r2SCAN+rVV10 with HSE06 band edges predicts that a film of lithium iodide (100) (Fm-3m) on lithium selenide (111) (Fm-3m), coincidence cell 4 has a valence offset (film less substrate) of -1.13 eV and a conduction offset (film less substrate) of 0.161 eV.
the RPA on two polymorphs (on r2SCAN's orbitals) predicts that theta-tantalum mononitride has an energy above the other structure by the RPA of -7 meV per atom.